Calculated properties

Formula & Case & Method & Remark & Reaction energy per molecule (from the uncoated surface and the gas, negative if favourable) [eV] \\
\hline
clean Al(111) & ordered monolayer of the carboxylic acid C3H6O2 (R-COOH → RCOO* + ½ H2, R = ethyl), 4.15 molecules per nm², 2 per cell & r2SCAN+rVV10 on rev-vdW-DF2 geometries & not checked against measurements; a thicker slab binds a little more weakly & -1.92 \\